Simulation summary

PdCu2F5 [C2/m], on the lattice of PdAg2F5 | DFT (PBEsol) (remark: doubtful) | mean distance from the Cu site to its 2 nearest neighbours 1.872 Å
monoclinic Ca2RuCu3O6 [C2/m, #12] | DFT (r2SCAN) | mean distance from the Cu site to its 2 nearest neighbours 1.810 Å